DFT results

Q: What does r²SCAN give for a Ga atom (bonded to 4 O; 3.15 Å from the defect) at interstitial H (charge -1; as a hydroxyl; nearest metals Zn at 2.5 Å, Ga at 2.7 Å, Zn at 2.7 Å, In at 2.9 Å and In at 2.9 Å) in amorphous mixed oxide of indium, gallium and zinc in the atomic proportions 2:1:3 (remark: not checked against measurements; a learned potential made the glass; it may ionize in a larger cell; metals trap two of the electrons, and in HSE06 such forms are almost never as stable as charge +1; includes a lasting rearrangement of the glass; without the cell's charged background, about 0.2 eV higher per unit of positive charge; with the core hole its sign may differ)?
A: The initial-state Ga 1s binding energy relative to the average for gallium in the defect-free film is -0.23 eV and the Ga 1s binding energy shift without final-state effects, relative to the same atom in the absence of the defect is -0.40 eV.

Task: estimate the harmonic transition-state theory on r2SCAN+rVV10//rev-vdW-DF2 result for the elementary step Al(dmap)I2* → AlI$_{2}$* + dmap* on Ni$_{2}$Al$_{3}$(10-11) (Al termination) (dmap: 1-dimethylamino-2-propoxide) (remark: the same calculation in rev-vdW-DF2 missed its lab check on barriers; the barrier may be far too high, as the path may not begin at the reactant's lowest pose; DFT didn't follow the whole path; further bonds break past the saddle).
Answer: lg(k$_{fwd}$/s⁻¹) at 200 °C 4.3, lg(k$_{fwd}$/s⁻¹) at 300 °C 5.9, lg(k$_{fwd}$/s⁻¹) at 400 °C 7.0, log10 of the reverse rate constant in s⁻¹ at 300 °C, per site at unit coverages 3.7 and log10 of the reactive sticking probability at 300 °C 0.0

Task: estimate the GGA-PBEsol result for the band of the skeletal bend at C bonded to O and Ru (mixed with the skeletal bend at Ru bonded to seven C and O; antisymmetric Ru-C stretch of C bonded to O and Ru; the 2nd highest in wavenumber of 3 such; one mode per cell) at the reacting site after the step O-H* + RuCpEt(CO)2 → O-Ru(C5H5)(CO)2* + C2H6 on (101)-oriented alpha-cristobalite SiO$_{2}$ with 4.9 Q3 Si-OH surface sites per nm² (1.6 nm² supercell) (remark: not checked against measurements; the product may have lower forms).
Answer: IR intensity per cell with the field normal to the surface 0.2 km/mol

Task: estimate the detailed balance with unit sticking on rev-vdW-DF2 result for Ir(cod)Cp adsorbed on Ir(211) (cod: 1,5-cyclooctadiene) (remark: this method missed its lab check on binding energies; an adsorbate's ring lies on the surface, and has nearly left its metal).
Answer: desorption rate constant at 200 °C, log10(k/s⁻¹) -23.0, desorption rate constant at 300 °C, log10(k/s⁻¹) -15.6 and desorption rate constant at 400 °C, log10(k/s⁻¹) -10.5